Computed values

Within DD-RSH-CAM with spin-orbit coupling, columbite Nb₂CaO₆ is found to have a calculated DD-RSH-CAM minimum direct gap minus fundamental gap of 0.06 eV. Within DD-RSH-CAM with spin-orbit coupling, ordered Mg₀.₅Hg₀.₅SiAs₂ (I4̄) is found to have a calculated DD-RSH-CAM minimum direct gap minus fundamental gap of 0.00 eV. Within DD-RSH-CAM with spin-orbit coupling, ordered CdTe₀.₅Se₀.₅ (I4̄2d) is found to have a calculated DD-RSH-CAM minimum direct gap minus fundamental gap of 0.00 eV. InCdAgSe₃ (C222₁) was studied in DD-RSH-CAM with spin-orbit coupling, where its calculated DD-RSH-CAM minimum direct gap minus fundamental gap equals 0.00 eV. Within DD-RSH-CAM with spin-orbit coupling, SnBeAg₂S₄ (I4̄2m) is found to have a calculated DD-RSH-CAM minimum direct gap minus fundamental gap of 0.00 eV. Within DD-RSH-CAM with spin-orbit coupling, La4Mg3O9 (Cc) is found to have a calculated DD-RSH-CAM minimum direct gap minus fundamental gap of 0.00 eV. Within DD-RSH-CAM with spin-orbit coupling, SnSbSe₂Cl (Pnma) is found to have a calculated DD-RSH-CAM minimum direct gap minus fundamental gap of 0.00 eV. Within DD-RSH-CAM with spin-orbit coupling, ordered AgGa₀.₅Al₀.₅Te₂ (I4̄) is found to have a calculated DD-RSH-CAM minimum direct gap minus fundamental gap of 0.00 eV.